Simulation summary

1. Ag3Bi2GeTe6 in #12: r2SCAN+rVV10 occupied Ge 4s band center relative to the Fermi level -7.47 eV, 4p-projected electron count per Ge site in the occupied bands 2.2, 5s-projected electron count per Te site in the occupied bands 1.8, occupied Te 5s band center relative to the Fermi level -11.15 eV, 5p-projected electron count per Te site in the occupied bands 4.4, occupied Te 5p band center relative to the Fermi level -2.74 eV
2. BiCa2GaP in #11: r2SCAN+rVV10 occupied Bi 6p band center relative to the Fermi level -2.39 eV, 3p-projected electron count per P site in the occupied bands 4.6, occupied P 3p band center relative to the Fermi level -2.58 eV
3. Bi2CuLa in #129: r2SCAN+rVV10 occupied Bi 6s band center relative to the Fermi level -11.04 eV, 6p-projected electron count per Bi site in the occupied bands 3.5, occupied Bi 6p band center relative to the Fermi level -2.71 eV
4. Cu2SbSe3 in C2/m: r2SCAN+rVV10 occupied Se 4p band center relative to the Fermi level -3.11 eV
5. As5La8Sn in #82: r2SCAN+rVV10 occupied Sn 5p band center relative to the Fermi level -1.58 eV, 4s-projected electron count per As site in the occupied bands 1.5, occupied As 4s band center relative to the Fermi level -10.60 eV, 4p-projected electron count per As site in the occupied bands 3.7, occupied As 4p band center relative to the Fermi level -2.74 eV
6. La3NbSb5 in #193: r2SCAN+rVV10 occupied Sb 5s band center relative to the Fermi level -9.43 eV, 5p-projected electron count per Sb site in the occupied bands 3.5, occupied Sb 5p band center relative to the Fermi level -2.71 eV
7. Cu2GeLaP in #129: r2SCAN occupied Ge 4s band center relative to the Fermi level -8.67 eV, 4p-projected electron count per Ge site in the occupied bands 2.9, occupied Ge 4p band center relative to the Fermi level -3.46 eV, 3p-projected electron count per P site in the occupied bands 4.0, occupied P 3p band center relative to the Fermi level -4.04 eV
8. Y8SiP3Se4 in R-3m: r2SCAN occupied Se 4p band center relative to the Fermi level -4.65 eV
9. BiInSr in #62: r2SCAN+rVV10 occupied Bi 6p band center relative to the Fermi level -2.29 eV
10. Ge3La8SbTe4 in #166: r2SCAN+rVV10 occupied Te 5s band center relative to the Fermi level -11.63 eV, 5p-projected electron count per Te site in the occupied bands 4.5, occupied Te 5p band center relative to the Fermi level -3.38 eV
11. La6Bi2As3Te in C2/m: r2SCAN+rVV10 occupied Te 5s band center relative to the Fermi level -11.79 eV, 5p-projected electron count per Te site in the occupied bands 4.4, occupied Te 5p band center relative to the Fermi level -3.52 eV
12. PSb4Y5 in #139: r2SCAN+rVV10 occupied P 3p band center relative to the Fermi level -2.40 eV
13. LaMo6Se4S4 in P1: r2SCAN occupied Se 4p band center relative to the Fermi level -3.56 eV, 3p-projected electron count per S site in the occupied bands 4.5, occupied S 3p band center relative to the Fermi level -3.82 eV
14. In12Sn6Bi in R-3m: r2SCAN occupied Sn 5p band center relative to the Fermi level -3.16 eV, 6s-projected electron count per Bi site in the occupied bands 1.7, occupied Bi 6s band center relative to the Fermi level -10.80 eV, 6p-projected electron count per Bi site in the occupied bands 3.2, occupied Bi 6p band center relative to the Fermi level -2.56 eV
15. Ag2SbAsS4 in Imma: r2SCAN occupied As 4s band center relative to the Fermi level -11.00 eV, 4p-projected electron count per As site in the occupied bands 2.5, 3p-projected electron count per S site in the occupied bands 4.7, occupied S 3p band center relative to the Fermi level -3.99 eV
16. Ag2Na2PuTe4 in #12: r2SCAN+rVV10 occupied Te 5s band center relative to the Fermi level -10.74 eV, 5p-projected electron count per Te site in the occupied bands 4.6, occupied Te 5p band center relative to the Fermi level -2.15 eV